Simulation summary

formula & case & theory & remark & surface reaction barrier starting from the adsorbed state [eV] & E$_{TS}$ relative to the separated reactants [eV] \\
\hline
amorphous HfO$_2$ with an OH density of 6.7 nm⁻² and an adsorbed O-Ru(cymene)(chd·H)* left by O-H* + Ru(cymene)(chd) & reaction Ru(cymene)(chd·H)* + H2 → RuH(cymene)(chd·H)* + H* (with that H on an atom that held the fragment), in-plane cell area 1.19 nm² & HSE06-D3(BJ)//r2SCAN+rVV10 & not checked against measurements; a lower path may exist; one patch of a glass that a learned potential made & 1.69 & 1.54 \\